First-principles data

- HfSnSe₃S (P1, no. 1): MACE-MPA-0 (machine-learned potential) (remark: doubtful: it relaxed to a cell whose proportions differ from the given one's by over 8%) enthalpy of formation -0.73 eV per atom